First-principles data

| crystal | space group | case | method | strain perpendicular to the (0001) plane [%] |
|---|---|---|---|---|
| V2Pt3S4Se6 | P3m1 | +0.75% biaxial strain in the (0001) plane | r2SCAN+D3(BJ) | -1.371 |